Crystal  Case  Method  Remark  Segregation energy from its most stable form, which pushes one Co off its site into an interstice, in bulk CoSi2 (negative if bound) (most stable site) [eV]
interstitial F at the coincidence interface of Si-terminated CoSi2(111) with β-Si3N4(0001)  0.49 nm² of interface per solute atom, surface cell ratio 4:1, relative rotation 0°, residual Si3N4 strain -1.2% / -1.2%  RPBE  not checked against measurements; an idealized interface, with no sites tried inside the Si3N4; depends on the coverage, as the cell is narrow  -1.59
interstitial F at the coincidence interface of Si-terminated CoSi2(111) with N-terminated wurtzite AlN(000-1)  1.10 nm² of interface per solute atom, surface cell ratio 9:13, relative rotation 13.9°, residual AlN strain 0.7% / 0.7%  RPBE  not checked against measurements; an idealized interface, with no sites tried inside the AlN  -1.72